First-principles data

Formula & Space group & Case & Theory & Remark & Ideal strength in uniaxial strain (first peak of the true stress) [GPa] & Engineering tensile strain at the peak stress [%] \\
\hline
InAs & F$\bar{4}$3m & in uniaxial strain normal to (100), lateral lattice held & RPBE & not checked against measurements & 11.5 & 36 \\
RuSi & Pm$\bar{3}$m & in uniaxial strain normal to (111), lateral lattice held & PBEsol & not checked against measurements; in r2SCAN an instability sets in before the peak & 35.9 & 48 \\